DFT-r2SCAN predicts that Li3GdI6 (C2/m, no. 12) has an E_f of -1.46 eV/atom.
DFT-r2SCAN gives Ca2Rh3Ir3B4 (P2/m, no. 10) an E_f of -0.68 eV/atom.
r2SCAN+rVV10 predicts that Na3TaSe4 (I-43m, no. 217) has an E_f of -1.14 eV/atom.
r2SCANh predicts that LiMg23MnMo7N32 (Cm) has an E_f of -0.91 eV/atom.
DFT-r2SCAN predicts that NdNb3O9 (Pna2_1, no. 33) has an E_f of -3.12 eV/atom.
HSEsol predicts that LiLaAg15Ga8Al7Se32 (P2) has an E_f of -0.71 eV/atom.
r2SCAN+rVV10 predicts that La2CuInS5 (Cmc21) has an E_f of -1.69 eV/atom.
r2SCAN+U predicts that LiCa3Fe12Ti16O48 (Fmm2, no. 42) has an E_f of -2.73 eV/atom.
DFT-r2SCAN predicts that Ga5Al(BO3)6 (P-3) has an E_f of -2.44 eV/atom.
DFT-r2SCAN predicts that KAuC (Cmcm, no. 63) has an E_f of -0.20 eV/atom.
r2SCAN+rVV10 gives germanium(II) sulfide (GeS) (P2_1/c, no. 14) an E_f of -0.26 eV/atom. Experimentally, GeS (orthorhombic, Pnma) has a formation enthalpy of -69 kJ/mol.
DFT-r2SCAN gives zinc blende carborundum an E_f of -0.29 eV/atom. In the lab, it shows a formation enthalpy of -66.9 kJ/mol (3C, 300 K).
DFT-r2SCAN predicts that AcMgSi (P4/nmm, no. 129) has an E_f of -0.50 eV/atom.
DFT-r2SCAN gives CuSc3SiS7 (P6_3, no. 173) an E_f of -1.52 eV/atom.
r2SCAN+U+rVV10 gives Mn13Ge2I24 (P-3, no. 147) an E_f of -0.67 eV/atom.
DFT-r2SCAN predicts that FeNi4Pt4Au2 (R-3m, no. 166) has an E_f of -0.05 eV/atom.
r2SCAN+U+rVV10 gives Ba17Ti14O44(O2) (Immm) an E_f of -3.34 eV/atom.
DFT-r2SCAN gives TaIr2 (Pnma, no. 62) (spin-restricted) an E_f of -0.68 eV/atom.
DFT-HSE06 predicts that Ag2Zr(SeO3)2F2 (Cmce, no. 64) has an E_f of -1.58 eV/atom.
DFT-HSE06 predicts that BeCo2O4 (Pnma, no. 62) has an E_f of -1.76 eV/atom.
DFT-r2SCAN predicts that Ir3PdSb4 (P6_3/mmc, no. 194) has an E_f of -0.28 eV/atom.
DFT-r2SCAN gives GaNb3O9 (Pmc21) an E_f of -2.65 eV/atom.
DFT-r2SCAN gives Mg2TiO3 (P-6m2, no. 187) an E_f of -2.83 eV/atom.
DFT-r2SCAN gives V14N15 (P-6m2, no. 187) an E_f of -1.24 eV/atom.
DFT-r2SCAN predicts that KEuCo4P4 (Cmmm) has an E_f of -0.71 eV/atom.
DFT-HSE06 gives cubic indium mononitride an E_f of 0.09 eV/atom. In the lab, InN (wurtzite, P63mc) shows a formation enthalpy of -21 kJ/mol, or -0.109 eV/atom (298 K).
DFT-r2SCAN predicts that GaSnF7 (Imma) has an E_f of -2.73 eV/atom.
DFT-r2SCAN gives Hf15RuO32 (P1, no. 1) (spin-restricted) an E_f of -3.60 eV/atom.
r2SCANh gives NiAl3V4O16 (P-1, no. 2) an E_f of -2.61 eV/atom.
DFT-r2SCAN gives Ti4Au2C2N (P-3m1, no. 164) an E_f of -1.03 eV/atom.
r2SCAN+rVV10 gives Cs2LiSiSe (P-42m) an E_f of -0.86 eV/atom.
DFT-PBEsol gives trizirconium tetranitride (Zr3N4) (R3m, no. 160) an E_f of -1.60 eV/atom.